We ran DFT-LDA on sodium yttrium fluoride (11-20) (space group R-3m) (thickness t = 5.7 Å) and found that its electron affinity χ is 1.97 eV.